- reaction ScCp3* → ScCp2* + (Cp)* on Al/Sc-terminated Al3Sc(111) precovered with 3.4 C2H5 per nm², periodic surface cell of 2.03 square nanometres: harmonic transition-state theory on rev-vdW-DF2 (remark: this method missed its lab check on clean surfaces' barriers; the layer rearranges into a higher form than its reference, and a lower one may exist; only an estimate, as no saddle converged; may be too fast, as any rise to the separated fragments isn't counted) log10 of the forward rate constant in s⁻¹ at 200 °C 11.1, log10 of the forward rate constant in s⁻¹ at 300 °C 11.2, log10 of the forward rate constant in s⁻¹ at 400 °C 11.2
- elementary step SiI3* → SiI2* + I* at the Co/Si-terminated (110) surface of CoSi2: harmonic transition-state theory on optB88-vdW//rev-vdW-DF2 (remark: the same calculation in rev-vdW-DF2 missed its lab check on barriers; no saddle, as the path falls straight to the products) log10 of the forward rate constant in s⁻¹ at 200 °C 10.8, log10 of the forward rate constant in s⁻¹ at 300 °C 11.1, log10 of the forward rate constant in s⁻¹ at 400 °C 11.2
- surface reaction SiHCl3* → SiCl3* + H* on nickel-terminated δ-Ni2Si(100) (axes b < a < c) precovered with 13.4 silicon atoms/nm², periodic surface cell of 1.05 square nanometres: harmonic transition-state theory on r2SCAN+rVV10//rev-vdW-DF2 (remark: the same calculation in rev-vdW-DF2 missed its lab check on clean surfaces' barriers; the surface itself rearranges) log10 of the forward rate constant in s⁻¹ at 200 °C 6.9, log10 of the forward rate constant in s⁻¹ at 300 °C 7.8, log10 of the forward rate constant in s⁻¹ at 400 °C 8.4, log10 of the backward rate constant in site⁻¹ s⁻¹ at 300 °C and unit coverages -7.4, base-10 logarithm of the reactive sticking coefficient at 300 °C -4.3
- Al(CH3)3Cl* + Cu* → Al(CH3)2Cl* + Cu(CH3)* on θ-CuAl2(101) with mixed Al/Cu termination: harmonic transition-state theory on rev-vdW-DF2 (remark: this method missed its lab check on barriers; the barrier may be too low, as DFT didn't follow the whole path; a lower minimum lies just before the saddle) log10 of the forward rate constant in s⁻¹ at 200 °C, per site at unit coverages 8.2, log10 of the forward rate constant in s⁻¹ at 300 °C, per site at unit coverages 8.9, log10 of the forward rate constant in s⁻¹ at 400 °C, per site at unit coverages 9.5
- reaction Si2Cl6* → 2 SiCl3* on Si-terminated Mo3Si(110) precovered with 3.0 N(CH3)2 per nm², periodic surface cell of 1.35 square nanometres: harmonic transition-state theory on r2SCAN+rVV10//rev-vdW-DF2 (remark: the same calculation in rev-vdW-DF2 missed its lab check on clean surfaces' barriers; the layer rearranges into a higher form than its reference, and a lower one may exist; no saddle was found on the path; may be too fast, as any rise to the separated fragments isn't counted) log10 of the forward rate constant in s⁻¹ at 200 °C -1.6, log10 of the forward rate constant in s⁻¹ at 300 °C 0.9, log10 of the forward rate constant in s⁻¹ at 400 °C 2.6, log10(reaction probability per collision from the gas) at 300 °C, site blocking by the layer ignored -12.2
- RuCl2(CO)3* → RuCl(CO)3* + Cl* on Al-terminated RuAl(100) with 14.9 Al/nm² preadsorbed, periodic surface cell of 1.07 square nanometres: harmonic transition-state theory on rev-vdW-DF2 (remark: this method missed its lab check on clean surfaces' barriers; it may split as it lands; the layer is metastable; a lower path, on which other bonds change too, may exist; may be too fast, as any rise to the separated fragments isn't counted) log10 of the forward rate constant in s⁻¹ at 200 °C 5.3, log10 of the forward rate constant in s⁻¹ at 300 °C 6.6, log10 of the forward rate constant in s⁻¹ at 400 °C 7.5
- reaction MoHCp(CO)3* → MoHCp(CO)2* + CO* on Mo(110) precovered with 11.4 H per nm², periodic surface cell of 1.75 square nanometres: harmonic transition-state theory on r2SCAN+rVV10//rev-vdW-DF2 (remark: the same calculation in rev-vdW-DF2 missed its lab check on clean surfaces' barriers; it may split as it lands; the saddle has no imaginary mode on a rigid slab; DFT didn't follow the whole path; the saddle is mainly another motion than the bond's breaking; may be too fast, as any rise to the separated fragments isn't counted) log10 of the forward rate constant in s⁻¹ at 200 °C 12.4, log10 of the forward rate constant in s⁻¹ at 300 °C 12.5, log10 of the forward rate constant in s⁻¹ at 400 °C 12.6
- reaction RhCp(CO)2* → Rh(cyclo[CCHCHCHCH])(CO)2* + H* on Rh(100): harmonic transition-state theory on rev-vdW-DF2 (remark: this method missed its lab check on barriers; an adsorbate's ring lies on the surface, and has nearly left its metal) log10 of the forward rate constant in s⁻¹ at 200 °C 9.0, log10 of the forward rate constant in s⁻¹ at 300 °C 9.7, log10 of the forward rate constant in s⁻¹ at 400 °C 10.3, log10 of the backward rate constant in site⁻¹ s⁻¹ at 300 °C and unit coverages 3.2
- reaction Ir(hfac)(CO)2* → Ir(CO)2* + hfac* on Ir(211) precovered with 2.2 Si per nm², 1.82 nm² cell, hfac: hexafluoroacetylacetonate: harmonic transition-state theory on optB88-vdW//rev-vdW-DF2 (remark: the same calculation in rev-vdW-DF2 missed its lab check on clean surfaces' barriers; the barrier may be too high, as the path starts above the reactants' lowest state; the saddle has no imaginary mode on a rigid slab; may be too fast, as any rise to the separated fragments isn't counted) log10 of the forward rate constant in s⁻¹ at 200 °C 4.3, log10 of the forward rate constant in s⁻¹ at 300 °C 5.6, log10 of the forward rate constant in s⁻¹ at 400 °C 6.6, base-10 logarithm of the reactive sticking coefficient at 300 °C 0.0
- the reaction (CH3)2NNH2* → N(CH3)2* + NH2* on Ru(0001) precovered with 1.3 hfac per nm², 1.59 nm² cell, hfac: hexafluoroacetylacetonate: harmonic transition-state theory on optB88-vdW//rev-vdW-DF2 (remark: the same calculation in rev-vdW-DF2 missed its lab check on clean surfaces' barriers; may be too fast, as any rise to the separated fragments isn't counted) log10 of the forward rate constant in s⁻¹ at 200 °C 9.2, log10 of the forward rate constant in s⁻¹ at 300 °C 9.9, log10 of the forward rate constant in s⁻¹ at 400 °C 10.5
- SiH4(ads) → SiH3(ads) + H(ads) on NbSi2(10-12) (Si termination, Cl precoverage 9.1 nm⁻²), periodic surface cell of 1.53 square nanometres: harmonic transition-state theory on RPBE//rev-vdW-DF2 (remark: the surface itself rearranges; an adsorbed state may be short-lived; the layer has a lower arrangement that the search missed; the layer rearranges into a higher form than its reference, and a lower one may exist; the search may have missed a lower arrangement of the layer; may include a further rebuilding of the surface; the barrier may be far too high, as the top wasn't joined to the reactant; no saddle, as the path falls straight to the products; the reactant is unbound in this method, so this means little) log10 of the forward rate constant in s⁻¹ at 200 °C 3.1, log10 of the forward rate constant in s⁻¹ at 300 °C 4.3, log10 of the forward rate constant in s⁻¹ at 400 °C 5.2
- the reaction CH2C(O)CHCHCHC* → CH2C(O)CCHCHC* + H* on Pt(111): harmonic transition-state theory on optB88-vdW//rev-vdW-DF2 (remark: the same calculation in rev-vdW-DF2 missed its lab check on barriers) log10 of the forward rate constant in s⁻¹ at 200 °C 8.2, log10 of the forward rate constant in s⁻¹ at 300 °C 9.2, log10 of the forward rate constant in s⁻¹ at 400 °C 10.0, log10 of the backward rate constant in site⁻¹ s⁻¹ at 300 °C and unit coverages 9.2
- reaction AlH3(N(CH3)3)* → AlH3* + N(CH3)3* on Al/Rh-terminated RhAl(110) precovered with 3.0 CH2CHCH2 per nm², periodic surface cell of 1.01 square nanometres: harmonic transition-state theory on r2SCAN+rVV10//rev-vdW-DF2 (remark: the same calculation in rev-vdW-DF2 missed its lab check on clean surfaces' barriers; only an estimate, as no saddle converged; may be too fast, as any rise to the separated fragments isn't counted) log10 of the forward rate constant in s⁻¹ at 200 °C 5.5, log10 of the forward rate constant in s⁻¹ at 300 °C 7.0, log10 of the forward rate constant in s⁻¹ at 400 °C 8.0, log10(reaction probability per collision from the gas) at 300 °C, site blocking by the layer ignored 0.0
- reaction HMe-amd* → Me-amd* + H* on Al-terminated NiAl(100), HMe-amd: N,N'-dimethylacetamidine, Me-amd: N,N'-dimethylacetamidinate: harmonic transition-state theory on r2SCAN+rVV10//rev-vdW-DF2 (remark: the same calculation in rev-vdW-DF2 missed its lab check on barriers) log10 of the forward rate constant in s⁻¹ at 200 °C 2.7, log10 of the forward rate constant in s⁻¹ at 300 °C 4.6, log10 of the forward rate constant in s⁻¹ at 400 °C 5.9, log10 of the backward rate constant in site⁻¹ s⁻¹ at 300 °C and unit coverages 0.9, base-10 logarithm of the reactive sticking coefficient at 300 °C 0.0
- Si2Cl6* → SiCl2SiCl3* + Cl* on the Ni/Si-terminated NiSi(010) surface (lattice parameters b < a < c): harmonic transition-state theory on RPBE//rev-vdW-DF2 (remark: DFT didn't follow the whole path; the reactant is unbound in this method, so this means little) log10 of the forward rate constant in s⁻¹ at 200 °C 3.5, log10 of the forward rate constant in s⁻¹ at 300 °C 5.1, log10 of the forward rate constant in s⁻¹ at 400 °C 6.1
- reaction Mo(N(CH3)2)4* → Mo(N(CH3)2)3* + N(CH3)2* on Si-terminated tetragonal MoSi2(112) precovered with 3.6 N(CH3)2 per nm², periodic surface cell of 1.65 square nanometres: harmonic transition-state theory on optB88-vdW//rev-vdW-DF2 (remark: the same calculation in rev-vdW-DF2 missed its lab check on clean surfaces' barriers; may be too fast, as any rise to the separated fragments isn't counted) log10 of the forward rate constant in s⁻¹ at 200 °C -4.2, log10 of the forward rate constant in s⁻¹ at 300 °C -1.5, log10 of the forward rate constant in s⁻¹ at 400 °C 0.4, log10(reaction probability per collision from the gas) at 300 °C, site blocking by the layer ignored -12.0
- reaction ZrCp2Cl2* → Zr(cyclo[CCHCHCHCH])CpCl2* + H* on Si-terminated ZrSi2(021) (axes c < a < b): harmonic transition-state theory on RPBE//rev-vdW-DF2 (remark: the barrier may be far too high, as the path may not begin at the reactant's lowest pose; the reactant is unbound in this method, so this means little) log10 of the forward rate constant in s⁻¹ at 200 °C 0.9, log10 of the forward rate constant in s⁻¹ at 300 °C 2.9, log10 of the forward rate constant in s⁻¹ at 400 °C 4.3
- reaction TiBr4* → TiBr3* + Br* on Al-terminated γ-TiAl(110) precovered with 17.5 Al per nm², periodic surface cell of 1.37 square nanometres: harmonic transition-state theory on rev-vdW-DF2 (remark: this method missed its lab check on clean surfaces' barriers; may be too fast, as any rise to the separated fragments isn't counted) log10 of the forward rate constant in s⁻¹ at 200 °C 11.2, log10 of the forward rate constant in s⁻¹ at 300 °C 11.5, log10 of the forward rate constant in s⁻¹ at 400 °C 11.7, base-10 logarithm of the reactive sticking coefficient at 300 °C 0.0
- the reaction C2H6* → C2H5* + H* on Al-terminated D023-ZrAl3(110): harmonic transition-state theory on RPBE//rev-vdW-DF2 log10 of the forward rate constant in s⁻¹ at 200 °C -3.4, log10 of the forward rate constant in s⁻¹ at 300 °C -0.9, log10 of the forward rate constant in s⁻¹ at 400 °C 0.9, log10 of the backward rate constant in site⁻¹ s⁻¹ at 300 °C and unit coverages 2.9, base-10 logarithm of the reactive sticking coefficient at 300 °C -15.4
- reaction CoCp2* → Co(cyclo[CCHCHCHCH])(Cp)* + H* on Co/Si-terminated CoSi(100) precovered with 5.1 CH3 per nm², periodic surface cell of 1.56 square nanometres: harmonic transition-state theory on rev-vdW-DF2 (remark: this method missed its lab check on clean surfaces' barriers; may be too fast, as any rise to the separated fragments isn't counted) log10 of the forward rate constant in s⁻¹ at 200 °C 12.4, log10 of the forward rate constant in s⁻¹ at 300 °C 12.5, log10 of the forward rate constant in s⁻¹ at 400 °C 12.6
- elementary step TiF3* → TiF2* + F* at the Si/Ti-terminated (0001) surface of Ti5Si3: harmonic transition-state theory on r2SCAN+rVV10//rev-vdW-DF2 (remark: the same calculation in rev-vdW-DF2 missed its lab check on barriers; run without spin, with rev-vdW-DF2's change with spin added; the program warned about an electronic state) log10 of the forward rate constant in s⁻¹ at 200 °C 5.8, log10 of the forward rate constant in s⁻¹ at 300 °C 7.0, log10 of the forward rate constant in s⁻¹ at 400 °C 7.9, log10 of the backward rate constant in site⁻¹ s⁻¹ at 300 °C and unit coverages 3.4
- reaction Al(dmap)I* → AlI* + dmap* on Al-terminated Ni2Al3(10-11), dmap: 1-dimethylamino-2-propoxide: harmonic transition-state theory on r2SCAN+rVV10//rev-vdW-DF2 (remark: the same calculation in rev-vdW-DF2 missed its lab check on barriers; DFT didn't follow the whole path) log10 of the forward rate constant in s⁻¹ at 200 °C 2.8, log10 of the forward rate constant in s⁻¹ at 300 °C 4.6, log10 of the forward rate constant in s⁻¹ at 400 °C 5.9, log10 of the backward rate constant in site⁻¹ s⁻¹ at 300 °C and unit coverages 5.0
- cleavage of SiH3Cl* into SiH3* + Cl* on a NiSi2(111) slab terminated by Si and pre-covered by 1.7 PF3 per nm², periodic surface cell of 1.15 square nanometres: harmonic transition-state theory on r2SCAN+rVV10//rev-vdW-DF2 (remark: the same calculation in rev-vdW-DF2 missed its lab check on clean surfaces' barriers; only an estimate, as no saddle converged) log10 of the forward rate constant in s⁻¹ at 200 °C 6.9, log10 of the forward rate constant in s⁻¹ at 300 °C 7.6, log10 of the forward rate constant in s⁻¹ at 400 °C 8.2
- the reaction Al(C2H5)(dmap)* → Al(C2H5)* + dmap* on Al/Cu-terminated η2-CuAl(001) (axes b < c < a), dmap: 1-dimethylamino-2-propoxide: harmonic transition-state theory on RPBE//rev-vdW-DF2 (remark: DFT didn't follow the whole path) log10 of the forward rate constant in s⁻¹ at 200 °C 3.4, log10 of the forward rate constant in s⁻¹ at 300 °C 5.1, log10 of the forward rate constant in s⁻¹ at 400 °C 6.2, log10 of the backward rate constant in site⁻¹ s⁻¹ at 300 °C and unit coverages 6.5